## Cs2VI3F (#71)
r2SCAN results
lowest optical phonon at the zone centre (negative if imaginary): 27.29 cm⁻¹

## KTl2InF4 (#6)
rev-vdW-DF2 results
remark: doubtful: it relaxed to a cell whose proportions differ from the given one's by over 8%
volume: 21 Å³ per atom

## PbCl2F (#139)
HSE06 results
energy of formation: -1.3 eV per atom

## ZrTiVS6 (Cm), on the lattice of ZrTiSnS6
HSE06+D3(BJ) results
net moment: 0.1 μB per atom

## Sr2MnCdO2Se2 (#8)
r2SCAN results
mean distance from the Cd site to its first shell of neighbours: 2.119 Å

## paramontroseite vanadium(IV) oxide, +2% biaxial (001) strain at constant perpendicular cell length
HISS results
net moment: 0.3 μB per atom

## ScInGaAl3P6 (#143)
HSE06 results
bulk modulus: 81 GPa

## PdCu4Bi (F-43m)
PET-OMAD-S (machine-learned potential) results
energy of formation: 0.0 eV per atom

## ZrRuFeSi (#216)
PBEsol+DMFT results
theoretical band gap: 0.0 eV

## Pb2Ge3C (Cm), at 6 GPa
HSE06 results
volume: 22 Å³ per atom

## InAlO3 (#155)
r2SCAN results
remark: doubtful
hole mass (harmonic mean over directions): 1.748 m_e

## BaGa2 (#227)
HISS results
density of states within about 0.2 eV of the Fermi level: 0.390 states/eV per atom